First-principles data

## RhCoZnSn [F-43m]
HSE06 results
remark: doubtful
arithmetic mean of the Voigt and Reuss shear moduli: 48.99 GPa
E_VRH: 131.7 GPa
C11: 176.8 GPa
C12: 123.4 GPa
C44: 73.51 GPa
Poisson's ratio (Hill): 0.344